Compound, Space group, Theory, Result
MgSnO3, R3c, DFT (r2SCAN), G-modulus 98.9 GPa; tensile modulus 250 GPa
(10-10) GdHg3 surface, P63/mmc, DFT-PBEsol, WF 3.99 eV